[RPBE] Zr3TaC4 (Pm-3m) (remark: doubtful: it includes the strain energy of another functional's geometry): mixing energy relative to TaC and ZrC in the Fm-3m structure = -11.78 meV atom⁻¹